DFT results

Crystal	Case	Method	Remark	Result
a free-standing (100) film of 6 cation layers cut from monoclinic (P21/c) Hf0.5Zr0.5O2	Hf and Zr in alternate planes, with 1 × (3 O replaced by 2 N) on each face per 27 Å² cell	r2SCAN+rVV10	not checked against measurements	Δd_1,2/d_bulk (cation layers counted from the surface, average of both surfaces) -8.4 %; Δd_2,3/d_bulk (cation layers counted from the surface, average of both surfaces) 0.2 %; Δd_3,4/d_bulk (cation layers counted from the surface, average of both surfaces) -0.3 %
a free-standing (101) film of 5 cation layers cut from tetragonal (P42/nmc) ZrO2	indexed on a 3.6 × 3.6 × 5.2 Å cell, in-plane lattice relaxed, with areas as cut, bare	r2SCAN+rVV10	this method missed its lab check	Δd_1,2/d_bulk (cation layers counted from the surface, average of both surfaces) 1.6 %; Δd_2,3/d_bulk (cation layers counted from the surface, average of both surfaces) 3.8 %
unsupported ultrathin film of rutile-phase TiO2 (P42/mnm) consisting of 4 cation planes parallel to (110)	2×1 cell, with 2 H2O taken up on each face per 38 Å² cell	r2SCAN+rVV10	not checked against measurements	Δd_1,2/d_bulk (cation layers counted from the surface, average of both surfaces) -0.1 %; Δd_2,3/d_bulk (cation layers counted from the surface, average of both surfaces) 2.1 %
a free-standing (111) film of 5 cation layers cut from polar orthorhombic (Pca21) HfO2	polar axis c, with 1 × (O²⁻ added on the positive face and O²⁻ taken off on the negative face) per 45 Å² cell	r2SCAN+rVV10	not checked against measurements	relative change in interlayer spacing from the bulk value for cation layers 1 and 2 (layer 1 at the positive face of the polarisation) 1.5 %; relative change in interlayer spacing from the bulk value for cation layers 2 and 3 (layer 1 at the positive face of the polarisation) -2.2 %; relative change in interlayer spacing from the bulk value for cation layers 3 and 4 (layer 1 at the positive face of the polarisation) -0.8 %; relative change in interlayer spacing from the bulk value for cation layers 4 and 5 (layer 1 at the positive face of the polarisation) -0.6 %